First-principles data

formula, system, functional, remark, result
amorphous indium gallium zinc oxide with an atomic ratio of In:Ga:Zn = 1:3:2, "Ga atom (neighbours O at 1.82, 1.83 and 1.85 Å; nearest metal Ga at 2.91 Å; 1.92 Å from the defect) with the most spin in its sphere at an O vacancy (charge +1; the missing O was bonded to 2 Ga and 1 Zn; nearest metals Ga at 1.6 Å, Ga at 1.9 Å, Zn at 2.1 Å, Zn at 3.8 Å and Ga at 3.8 Å)", r2SCAN meta-GGA, a learned potential made the glass; this form is never the stable one in HSE06, atomic s spin population ρs in the PAW sphere 0.059 electrons; atomic p spin population (PAW sphere) 0.085 electrons; d-orbital spin population in the atom's PAW sphere 0.013 electrons
a-InZnO (In:Zn = 1:3), "In atom (neighbours O at 2.08, 2.13 and 2.13 Å; nearest metal Zn at 2.78 Å; 2.13 Å from the defect) with the most spin in its sphere at an O vacancy holding one H (charge 0; as H on metal; the missing O was bonded to 2 In and 2 Zn; nearest metals Zn at 2.0 Å, In at 2.1 Å, In at 2.4 Å, Zn at 3.0 Å and Zn at 3.1 Å)", r2SCAN meta-GGA, not checked against measurements; a learned potential made the glass; this method's Ga and In couplings were 30 to 70% too small in two measured radicals; the isotropic part lacks core polarization; this form is never the stable one in HSE06, isotropic hyperfine constant A_iso of ¹¹⁵In 4385 MHz; principal value of A(¹¹⁵In) with the smallest magnitude 4287 MHz; middle eigenvalue of the In-115 hyperfine matrix (ordered by magnitude) 4292 MHz; largest-magnitude eigenvalue of the In-115 hyperfine matrix 4576 MHz